Computed values

1. (111) surface of silicon with one H atop every top-layer Si atom, etch step (*Si)3SiH + HCl(g) → (*Si)3SiCl + H2(g) (HCl replacing H), 1.15 nm^2 surface supercell: ωB97M-V//r2SCAN+rVV10 (remark: not checked against measurements) adsorption energy before reaction (negative if bound) -0.12 eV, reaction energy (from the separated reactants to the separated products) -0.84 eV, reaction energy (from the separated reactants to the adsorbed products, before desorption) -0.88 eV, desorption energy of the gaseous product 0.04 eV
2. Si<sub>5</sub>H<sub>12</sub> adsorbed on α-cristobalite SiO<sub>2</sub>(101) with 4.9 × 10¹⁴ single silanols per cm², molecular adsorbate, areal density 0.61 nm⁻²: r2SCAN+rVV10 deformation energy of the surface 0.01 eV, deformation energy of the adsorbate 0.02 eV, interaction energy of the deformed adsorbate and surface -0.59 eV, nonlocal dispersion term of the adsorption energy -0.37 eV
3. the reaction AlH(Me-amd)* → Al(Me-amd)* + H* on Al-terminated θ-CuAl2(001), Me-amd: N,N'-dimethylacetamidinate: rev-vdW-DF2 Al-H distance in the transition state (breaking bond) 2.65 Å, magnitude of the transition state's imaginary frequency (rigid slab) 20 cm-1, zero-point correction to the forward barrier 0.00 eV
4. amorphous InGaZnO<sub>4</sub> cooled from the melt at 270 K/ps, In atom (neighbours O at 2.13, 2.15, 2.16, 2.18, 2.19 and 2.50 Å; nearest metal Zn at 2.98 Å; 4.76 Å from the defect) at an O vacancy (charge +1; the missing O was bonded to 1 In and 2 Zn; nearest metals Zn at 1.7 Å, In at 1.9 Å, Zn at 2.3 Å, In at 3.3 Å and Zn at 3.3 Å): r2SCAN meta-GGA (remark: a learned potential made the glass; it may ionize in a larger cell; this form is never the stable one in HSE06) net s spin on the atom (in its PAW sphere) 0.005 electrons, net p spin on the atom (in its PAW sphere) 0.001 electrons, net d spin on the atom (in its PAW sphere) 0.001 electrons
5. adsorbate-free Ru(0001), C atom (in C9H9O3Ru; bonded to O and Ru; one of 3 alike) of the adsorbed product of the step Ru(dmbd)(CO)3 → C9H9O3Ru* + H* (Ru(dmbd)(CO)3 dissociates at a C-H bond of one of the diene's methyls; dmbd = 2,3-dimethylbutadiene), θ = 0.99 nm⁻²: r2SCAN on r2SCAN+rVV10 geometries (remark: the product may have lower forms) Bader charge of C (ground state) 1.00 e, range of the initial-state C 1s shifts over the like atoms (highest less lowest) 0.07 eV
6. monoclinic HfO<sub>2</sub> (P2<sub>1</sub>/c), Mg<sub>i</sub> center, lowest-energy structure on the migration pathway: r2SCAN meta-GGA (remark: a rival form or path lies close; not checked against measurements) relaxation volume (charge +2, Fermi level at the valence band top) 6.9 Å³, relaxation volume (charge +2, Fermi level at the conduction band bottom) 8.6 Å³
7. α-Al<sub>2</sub>O<sub>3</sub>, V<sub>Al</sub>–Cl<sub>O</sub> pair, q = -2: r2SCAN meta-GGA Bader charge of O (mean over 4 atoms 2.3 Å from the defect's centre) -1.64 e, Bader charge of Al (one atom 2.4 Å from the defect's centre) 2.50 e, Bader charge of Al (one atom 2.7 Å from the defect's centre) 2.49 e, Bader charge of Al (one atom 2.8 Å from the defect's centre) 2.51 e, Bader charge of O (one atom 2.8 Å from the defect's centre) -1.64 e, Bader charge of O (one atom 2.9 Å from the defect's centre) -1.67 e
8. hydroxylated m-ZrO<sub>2</sub>(-111), bridging OH coverage 4.5 nm⁻², MoO2Cl2 adsorbed on a full inhibitor layer of ethanol (bound by EtOH + OH* → C2H5O* + H2O; 4.5 per nm²), less one molecule per cell,, simulation cell cross-section 1.33 nm²: HSE06-D3(BJ)//r2SCAN+rVV10 (remark: not checked against measurements; includes a rearrangement of the surface) molecular adsorption energy (negative if bound) -2.33 eV
9. reaction Si3H8* → SiH3SiH2SiH2* + H* on Si-terminated ZrSi2(021) (axes c < a < b): harmonic transition-state theory on optB88-vdW//rev-vdW-DF2 (remark: the same calculation in rev-vdW-DF2 missed its lab check on barriers; a pose with a barely broken bond is lower) log10 of the forward rate constant in s⁻¹ (200 °C) 10.8, log10 of the forward rate constant in s⁻¹ (300 °C) 11.1, log10 of the forward rate constant in s⁻¹ (400 °C) 11.4
10. tetragonal P42/nmc Hf<sub>0.5</sub>Zr<sub>0.5</sub>O<sub>2</sub> with Bi substituting 12.5% of the cation sites and charge-compensating vacancies on 3.12% of the O sites, σ = 0, single SQS configuration, Hf<sub>14</sub>Zr<sub>14</sub>Bi<sub>4</sub>O<sub>62</sub>: r2SCAN+rVV10 (remark: the tetragonal cell is distorted, and is tetragonal only on average) effective coordination number of Bi 5.6, mean bond length of Bi 2.294 Å, effective coordination number of Hf 6.4, mean bond length of Hf 2.125 Å, effective coordination number of Zr 6.6, mean bond length of Zr 2.153 Å
11. tetragonal (P42/nmc) ZrO2 with Ce on 6.25% of the cation sites, with the dopants filling adjacent cation planes in turn, normal to the polar phase's c axis, stress-free, Zr30Ce2O64 cell: r2SCAN meta-GGA (remark: the same calculation in r2SCAN+rVV10 missed its lab check) energy relative to the polar Pca21 phase 18.5 meV per formula unit
12. gaseous [TaF5]2, name: tantalum pentafluoride dimer: PBE0-D3(BJ)//ωB97X-D3(BJ) (remark: not checked against measurements) vertical ionization energy 14.31 eV, adiabatic ionization energy 12.84 eV, vertical electron affinity 1.50 eV, adiabatic electron affinity 1.92 eV, anion vertical detachment energy 3.11 eV